DFT results

Formula, Symmetry, Case, Theory, Remark, Smallest-magnitude principal value of the ²⁹Si hyperfine tensor [MHz], ²⁹Si hyperfine parameter A_2 (principal values ordered by magnitude) [MHz], ²⁹Si A-tensor eigenvalue of greatest magnitude [MHz]
β-SiC, -, "Au-on-Si substitution, 3C polytype, charge -2, spin 1/2, about Cs symmetry, nucleus: Si with 4 C at 1.81 to 1.90 Å, 4.99 Å from the atom with the most spin", DFT-HSE06, the isotropic part lacks core polarization, -10.6, -10.6, -13.1
alpha-quartz SiO2, P3221, "Mg on Si's site next to interstitial Li, charge 0, spin 1/2, about C1 symmetry, nucleus: Si with 4 O at 1.60 to 1.63 Å, 3.73 Å from the atom with the most spin", DFT-HSE06, the isotropic part lacks core polarization, 1.66, 2.63, 2.79
Si, -, "defect pair of Pt at a substitutional site and Na at an interstitial site, charge 0, spin 1/2, about C1 symmetry, nucleus: Si with 3 Si at 2.28 to 2.50 Å, 1 Pt at 2.37 Å and 1 Na at 2.56 Å, 2.37 Å from the atom with the most spin", DFT-HSE06, the ground state is unsure; the isotropic part lacks core polarization, -20.7, -22.4, -36.0